| formula | symmetry | system | theory | remark | γ_surf [J m-2] |
|---|---|---|---|---|---|
| La3Rh2NiSn3 | P-62m | (10-10) surface plane, 6.5-Å-thick slab | PET-OMat-S (machine-learned potential) | - | 0.90 |
| Ta2MoCo | P4/mmm | (1 1 0) surface plane, 6.7-Å-thick slab | MACE-MPA-0 (machine-learned potential) | - | 2.37 |
| Nb2Ir2In | P4/mbm | (100) surface, 11.5 Å film | DFT (PBEsol) | - | 2.47 |
| LaAu2 | Imma | (1 1 0) surface plane, 7.8-Å-thick slab | r2SCAN meta-GGA | - | 1.02 |
| LaSc2Al3 | P4/mmm | (1 1 0) surface plane, 7.3-Å-thick slab | r²SCAN+SOC | - | 1.21 |
| In3GaPSb3 | R3m | (11-20) surface plane, 11.1-Å-thick slab | HSE06 hybrid DFT | doubtful: it includes the strain energy of another functional's geometry | 0.42 |
| Ca2AgIn | Pmma | (100) surface, 10.5 Å film | MS1 | doubtful: it includes the strain energy of another functional's geometry | 0.61 |
| Ti2AlC | R3m | (11-20) surface plane, 9.1-Å-thick slab | DFT (PBEsol) | - | 2.61 |
| Ni5As | C2/m | (1 1 0) surface plane, 4.1-Å-thick slab | PET-OMat-S (machine-learned potential) | - | 1.54 |
| TiTa2Ge2 | P4/mbm | (1 0 0) surface plane, 10.1-Å-thick slab | r²SCAN+SOC | doubtful: it includes the strain energy of another functional's geometry | 2.53 |
| PoSe3 | Im-3m | (0 0 1) surface plane, 14.7-Å-thick slab | SCAN+rVV10 | doubtful: it includes the strain energy of another functional's geometry | 0.38 |
| ZrNbAlC | P-6m2 | (11-20) surface plane, 7.9-Å-thick slab | SOGGA | doubtful: it includes the strain energy of another functional's geometry | 2.55 |
| Cd2P3I | C2/c | (0 1 0) surface plane, 4.6-Å-thick slab | r²SCAN+D3(BJ)+SOC | doubtful: it includes the strain energy of another functional's geometry | 0.85 |
| Ti2VO4 | Fdd2 | (100) surface, 11.8 Å film | DFT (PBEsol) | - | 1.37 |
| B4PAs2Sb | Cm | (010) surface, 3.4 Å film | PET-MAD-S 1.6 (machine-learned potential) | - | 1.11 |
| V2Sn | I4/mmm | (100) surface, 8.1 Å film | mBEEF | doubtful: it includes the strain energy of another functional's geometry | 2.07 |